At the BEEF-vdW level, TaFeNi2 (Amm2) shows a net magnetization of 0.23 μB/atom.
At the GGA-PBEsol level, iron(II) pyrophosphate (C2/m) (+1% uniaxial deformation along [010]) shows a net magnetization of 0.73 μB/atom.
At the r²SCAN level, Ti3VCr2N2 (P-3m1) (remark: doubtful) shows a net magnetization of 0.61 μB/atom.
According to DFT-LDA, Mn4Pt5Ni (P4/mmm) (at 1.5 GPa) (remark: doubtful) has a net magnetization of 1.58 μB/atom.
According to HSEsol, Ni3In (P63/mmc) (-0.8% uniaxial strain along [0001]) has a net magnetization of 0.40 μB/atom.
According to SCAN+rVV10, potassium trichloronickelate(II) (Pm-3m) (in the KHgCl3 lattice) has a net magnetization of 0.40 μB/atom.
At the BLYP level, InMn2Rh3 (P4/mmm) (+1.6% axial strain along [001] at fixed cross-section) shows a net magnetization of 1.39 μB/atom.
At the SCAN+rVV10 level, Ni2CuGa (P4/mmm) (in the Ni2CuSn lattice) shows a net magnetization of 0.00 μB/atom.
At the MS-B86bl level, Mn4WIn3 (P4/mmm) shows a net magnetization of 1.34 μB/atom.
At the BLYP level, UWB4 (Cmmm) (remark: doubtful) shows a net magnetization of 0.15 μB/atom.
According to GGA-PBEsol, BaMn2PSb (I4mm) (spins alternating (001) planes) has a net magnetization of 0.00 μB/atom.
At the r²SCAN level, Ni5Co2Pt4 (Cm) shows a net magnetization of 0.87 μB/atom.